Calculated properties

r2SCAN ΔSCF on r2SCAN+rVV10 geometries predicts that a surface O atom (bonded to 2 Zr; accepting an H bond from N; 0.4 Å below the adsorbate-free surface's top heavy atom) beside reacted Ta(NMe2)5 (turned into C10H31N5Ta (with H from the slab, on O)) on hydroxylated (-111) surface of monoclinic ZrO2 with 4.5 bridging OH groups per nm² (coverage 0.75 per nm²) (remark: its lab check passed, but had no case like this; other products may be lower) has a core-level O 1s binding energy (from the vacuum level of the adsorbate-free surface, calibrated to one measured line) of 533.62 eV, a core-level O 1s binding-energy shift (relative to the substrate's own line) of -1.04 eV, an initial-state part of the O 1s shift (relative to the substrate's own line) of -0.92 eV and a final-state (screening) part of the O 1s shift (relative to the substrate's own line) of -0.12 eV.
HSE06 ΔSCF on r2SCAN+rVV10 geometries predicts that an O atom (bonded to C and Hf; O-C 1.43 Å, O-Hf 1.97 Å; one of 2 alike) of intact adsorbed Hf(OtBu)4 on amorphous Al2O3 with 7.2 OH per nm² (coverage 0.45 per nm²) (remark: its lab check passed, but had no case like this; one small patch, and a learned potential made the glass; the surface is metastable, as it has a lower form; partly dissociated, with a bond stretched by over 18%; a bond of the surface opens) has a core-level O 1s binding energy (from the vacuum level of the adsorbate-free surface, calibrated to one measured line) of 535.40 eV and a core-level O 1s binding-energy shift (relative to the substrate's own line) of -0.59 eV.
r2SCAN ΔSCF on r2SCAN+rVV10 geometries gives an O atom (in C2H7O3Si; bonded to 2 O) of the adsorbed product of the step O-SiHMe2* + O3 → O-SiMe2(OOOH)* (earlier: SiH2Me2 binds at O-H and loses H as H2) on α-cristobalite SiO2(101) with 4.9 single silanols per nm² (coverage 0.61 per nm²) (remark: its lab check passed, but had no case like this; the product may have lower forms; less sure, as electrons probably drifted into a level that the hole pulls down) a core-level O 1s binding energy (from the vacuum level of the adsorbate-free surface, calibrated to one measured line) of 540.70 eV, a core-level O 1s binding-energy shift (relative to the substrate's own line) of 2.72 eV and a final-state (screening) part of the O 1s shift (relative to the substrate's own line) of -0.21 eV.
r2SCAN ΔSCF on r2SCAN+rVV10 geometries gives an O atom (bonded to N, and to Hf of the surface) of intact adsorbed N2O on amorphous HfO2 with 6.7 F atoms/nm² (coverage 0.84 per nm²) (remark: its lab check passed, but had no case like this; one small patch, and a learned potential made the glass; the surface is metastable, as it has a lower form) a core-level O 1s binding energy (from the vacuum level of the adsorbate-free surface, calibrated to one measured line) of 541.74 eV, a core-level O 1s binding-energy shift (relative to the substrate's own line) of 6.11 eV, an initial-state part of the O 1s shift (relative to the substrate's own line) of 4.04 eV and a final-state (screening) part of the O 1s shift (relative to the substrate's own line) of 2.07 eV.